First-principles data

Cs2SiH6 (space group Fm-3m) was studied in LDA, where its mean electron effective mass equals 0.41 m_e.

Cs2MgTiTe4 (space group I-42m) was studied in r²SCAN, where its mean electron effective mass equals 1.19 m_e.

Within r²SCAN, BaCaLi2P2 (space group P-3m1) is found to have a mean electron effective mass of 0.49 m_e.

Pb4HgZnTe6 (space group P3m1) was studied in GGA-PBEsol, where its mean electron effective mass equals 0.35 m_e.